With r²SCAN, we obtain for interstitial H in amorphous InGaZnO4 of low density (5.24 g/cm³) (mean over O sites bonded to 1 In + 2 Zn) (remark: a learned potential made the glass; not checked against measurements) an energy relative to the average O site, charge +1 of -0.38 eV.